Compound & Case & Method & Remark & Result \\
\hline
amorphous Si3N4 with 4.3 NH2 and 4.3 NH per nm² & reaction N-H* + Ru(EtCp)2 → N-Ru(EtCp)* + EtCpH (Ru(EtCp)2 = bis(ethylcyclopentadienyl)ruthenium) at a full inhibitor layer of 2,2,6,6-tetramethyl-3,5-heptanedione (enol) (bound by Hthd + NH2* → C11H19O2* + NH3; 1.7 per nm²), less one molecule per cell,, 1.16 nm² cell, gas at 10 Pa & transition-state theory on optB88-vdW//r²SCAN+rVV10 & not checked against measurements; crowded by its periodic images; its edge-sharing tetrahedra may be unusually reactive; one patch of a glass that a learned potential made; the reference layer relaxed to a lower form; the slab has a lower form; with estimated vibrations & Arrhenius activation energy of the reaction from the adsorbed state (250 °C) 2.30 eV; log10 of the rate constant of the reaction from the adsorbed state in s⁻¹ (250 °C) -9.3; log10 of the forward rate per site in s⁻¹, ignoring the reverse reaction (250 °C) -11.5 \\
clean Ru(0001) & reaction Ru(tmm)(CO)3 → Ru(tmm)(CO)2* + CO* (Ru(tmm)(CO)3 = tricarbonyl(trimethylenemethane)ruthenium) at a full inhibitor layer of acetylacetone (enol) (bound by Hacac → C5H7O2* + ½ H2; 2.5 per nm²), supercell area 1.57 nm², p$_{gas}$ = 10 Pa & transition-state theory on optB88-vdW//r²SCAN+rVV10 & not checked against measurements; from a constrained structure, not a true saddle; the inhibitors move aside, over an unknown barrier; the top may be a constrained point on the way into the layer; with estimated vibrations & Arrhenius activation energy of the reaction from the adsorbed state (250 °C) 0.96 eV; log10 of the rate constant of the reaction from the adsorbed state in s⁻¹ (250 °C) 3.6; log10 of the reverse rate constant in s⁻¹ (250 °C) -11.2; log10 of the reaction probability per collision (250 °C) -8.4 \\
bare W(110) & reaction SiMe3Cl → C3H8ClSi* + H* (by C-H scission; SiMe3Cl = chlorotrimethylsilane), 1.13 nm² cell, gas at 10 Pa & transition-state theory on optB88-vdW//r²SCAN+rVV10 & r2SCAN+rVV10 missed its lab check on sticking probabilities; with estimated vibrations & Arrhenius activation energy of the reaction from the adsorbed state (250 °C) 0.54 eV; log10 of the rate constant of the reaction from the adsorbed state in s⁻¹ (250 °C) 7.0; log10 of the reverse rate constant in s⁻¹ (250 °C) 2.8; log10 of the reaction probability per collision (250 °C) -2.7 \\
amorphous SiO2 with 4.1 OH per nm² & reaction O-H* + SiH3(NiPr2) → O-SiH3* + HNiPr2 (SiH3(NiPr2) = (diisopropylamino)silane), 1.45 nm² cell, gas at 10 Pa & transition-state theory on rev-vdW-DF2//r²SCAN+rVV10 & this method missed its lab check on sticking probabilities; one patch of a glass that a learned potential made; the reference surface relaxed to a lower form; the slab has a lower form & Arrhenius activation energy of the reaction from the adsorbed state (250 °C) 0.36 eV; log10 of the rate constant of the reaction from the adsorbed state in s⁻¹ (250 °C) 9.1; log10 of the reverse rate constant in s⁻¹ (250 °C) 8.6; log10 of the reaction probability per collision (250 °C) -1.0 \\
non-crystalline HfO$_{2}$ with 6.7 surface OH groups per square nanometer & reaction [C4H9N]H* + HfCp(NMe2)3 → [C4H9N]Hf(C5H5)(NMe2)2* + HNMe2 (HfCp(NMe2)3 = (cyclopentadienyl)tris(dimethylamido)hafnium) at a full inhibitor layer of butylamine (bound by BuNH2 + OH* → C4H10N* + H2O; 4.2 per nm²), supercell area 1.19 nm², p$_{gas}$ = 10 Pa & transition-state theory on rev-vdW-DF2//r²SCAN+rVV10 & not checked against measurements; a higher saddle may lie on the way; one patch of a glass that a learned potential made; with estimated vibrations & Arrhenius activation energy of the reaction from the adsorbed state (250 °C) 3.12 eV; log10 of the rate constant of the reaction from the adsorbed state in s⁻¹ (250 °C) -22.0; log10 of the reverse rate constant in s⁻¹ (250 °C) 8.4; log10 of the reaction probability per collision (250 °C) -35.0 \\
non-crystalline Al$_{2}$O$_{3}$ with 7.2 surface OH groups per square nanometer & reaction [C6H5S]* + MoCl5 → Cl* + [C6H5S]MoCl4 at a full inhibitor layer of benzenethiol (bound by PhSH + OH* → C6H5S* + H2O; 2.7 per nm²), less one molecule per cell,, supercell area 1.11 nm², p$_{gas}$ = 10 Pa & transition-state theory on r²SCAN+rVV10 & not checked against measurements; an unconfirmed saddle; one patch of a glass that a learned potential made; the slab has a lower form; with estimated vibrations & Arrhenius activation energy of the reaction from the adsorbed state (400 °C) 0.62 eV; log10 of the prefactor of the reaction from the adsorbed state in s⁻¹ (400 °C) 13.2; log10 of the rate constant of the reaction from the adsorbed state in s⁻¹ (400 °C) 8.6; log10 of the reverse rate constant in s⁻¹ (400 °C) 9.4; log10 of the reaction probability per collision (400 °C) 0.0 \\
clean Cu(111) & reaction HfCl4 → HfCl3* + Cl* at a full inhibitor layer of pivalic acid (bound by tBuCOOH → C5H9O2* + ½ H2; 3.4 per nm²), less one molecule per cell,, supercell area 1.48 nm², p$_{gas}$ = 10 Pa & transition-state theory on r²SCAN+rVV10 & not checked against measurements; the inhibitors move aside, over an unknown barrier; with estimated vibrations & Arrhenius activation energy of the reaction from the adsorbed state (250 °C) 0.44 eV; log10 of the prefactor of the reaction from the adsorbed state in s⁻¹ (250 °C) 13.1; log10 of the rate constant of the reaction from the adsorbed state in s⁻¹ (250 °C) 8.9; log10 of the reverse rate constant in s⁻¹ (250 °C) 8.7; log10 of the forward rate per site in s⁻¹, ignoring the reverse reaction (250 °C) 4.1 \\
TiN(111), with a full layer of O in the places of the next N, and H on one O in three & reaction O-H* + CoCp2 → O-Co(C5H5)* + CpH (CoCp2 = bis(cyclopentadienyl)cobalt), 0.93 nm² cell, gas at 10 Pa & transition-state theory on rev-vdW-DF2//r²SCAN+rVV10 & this method missed its lab check on sticking probabilities; from a constrained structure, not a true saddle; with estimated vibrations & Arrhenius activation energy of the reaction from the adsorbed state (250 °C) 1.18 eV; log10 of the rate constant of the reaction from the adsorbed state in s⁻¹ (250 °C) 2.2; log10 of the reaction probability per collision (250 °C) -8.1 \\
hydroxylated monoclinic ZrO2(-111), with 4.5 bridging OH per nm² & reaction O-H* + MoCl5 → O-MoCl4* + HCl at a full inhibitor layer of bis(dimethylamino)dimethylsilane (bound by SiMe2(NMe2)2 + H* → SiC4H12N* + C2H7N; 2.3 per nm²), 1.33 nm² cell, gas at 10 Pa & transition-state theory on optB88-vdW//r²SCAN+rVV10 & not checked against measurements; a structure isn't fully relaxed; from a constrained structure, not a true saddle; the reference layer relaxed to a lower form; with estimated vibrations & Arrhenius activation energy of the reaction from the adsorbed state (400 °C) 3.40 eV; log10 of the rate constant of the reaction from the adsorbed state in s⁻¹ (400 °C) -13.0; log10 of the reaction probability per collision (400 °C) -26.4 \\
clean Co(0001) & reaction MoCl5 → MoCl4* + Cl* at a full inhibitor layer of acetylacetone (enol) (bound by Hacac → C5H7O2* + ½ H2; 2.7 per nm²), supercell area 1.47 nm², p$_{gas}$ = 10 Pa & transition-state theory on r²SCAN+rVV10 & not checked against measurements; each molecule is taken to wait as the bound ion; from a constrained structure, not a true saddle; the adsorbed precursor is ionized, so this holds only at about one per cell; the top may be a constrained point on the way into the layer; with estimated vibrations & Arrhenius activation energy of the reaction from the adsorbed state (400 °C) 0.66 eV; log10 of the prefactor of the reaction from the adsorbed state in s⁻¹ (400 °C) 12.1; log10 of the rate constant of the reaction from the adsorbed state in s⁻¹ (400 °C) 7.2; log10 of the forward rate per site in s⁻¹, ignoring the reverse reaction (400 °C) 4.1 \\
native oxide of molybdenum, modeled as amorphous MoO$_{3}$ with 4.1 OH per nm² & reaction O-H* + Ru(C6H6)(chd) → O-Ru(C6H6)(chd·H)* (Ru(C6H6)(chd) = (benzene)(1,3-cyclohexadiene)ruthenium), supercell area 1.46 nm², p$_{gas}$ = 10 Pa & transition-state theory on rev-vdW-DF2//r²SCAN+rVV10 & this method missed its lab check on sticking probabilities; a lower path may exist; from a constrained structure, not a true saddle; its electronic state is in doubt; one patch of a glass that a learned potential made; with estimated vibrations & Arrhenius activation energy of the reaction from the adsorbed state (250 °C) 1.45 eV; log10 of the rate constant of the reaction from the adsorbed state in s⁻¹ (250 °C) -1.4; log10 of the reverse rate constant in s⁻¹ (250 °C) -1.1; log10 of the forward rate per site in s⁻¹, ignoring the reverse reaction (250 °C) -3.3 \\